Simulation summary

HSE06+D3(BJ) gives Al4Se3S3 (space group Cm) (+1% uniaxial strain along [001]) a calculated bandgap of 2.22 eV. HSE12s predicts that Nb5W (space group C2/m) has a calculated bandgap of 0.00 eV. DFT-r2SCAN predicts that Na2H2ClF3 (space group Pm) has a calculated bandgap of 5.60 eV. r²SCAN+D3(BJ) predicts that SrCdAsI (space group R-3m) (+2% biaxial strain in the (0001) plane, other dimensions held) has a calculated bandgap of 0.90 eV.